{"formula": "VMnFeIr", "sg": "F-43m", "xc": "r²SCAN", "magnetic moment per atom [μB/atom]": 1.25}
{"formula": "Ra₂Cu₂NpS₅", "sg": "C2/m, monoclinic", "xc": "r²SCAN", "magnetic moment per atom [μB/atom]": 0.00}
{"formula": "BaSr₄Zn", "sg": "P4/mmm, tetragonal", "xc": "r²SCAN", "magnetic moment per atom [μB/atom]": 0.01}
{"formula": "Cs₃(AsF₆)F", "sg": "P4/mbm, tetragonal", "xc": "r²SCAN", "magnetic moment per atom [μB/atom]": 0.00}
{"formula": "C₁₀H₈CuN₂O₆V₂", "sg": "P1̄, triclinic", "xc": "r2SCAN+rVV10", "magnetic moment per atom [μB/atom]": 0.03}
{"formula": "Cd₂CoF₆", "sg": "P4₂/mnm, tetragonal", "xc": "r2SCAN+U", "magnetic moment per atom [μB/atom]": 0.00}
{"formula": "Ra₂MnMoO₆", "sg": "Fm3̄m, cubic", "xc": "r2SCAN+U", "magnetic moment per atom [μB/atom]": 0.00}
{"formula": "Y₃ZnSn₃", "sg": "C2/m, monoclinic", "xc": "r²SCAN", "magnetic moment per atom [μB/atom]": 0.07}